Simulation summary

With PET-OMat-S (machine-learned potential), we obtain for Mn5FeAu2N2 [I4/mmm] a C44 of 53.63 GPa, a νH of 0.319, a vL (polycrystal) of 4.601 km s⁻¹, a polycrystalline transverse sound velocity of 2.374 km s⁻¹ and a Debye temperature from elastic wave velocities of 341.6 K.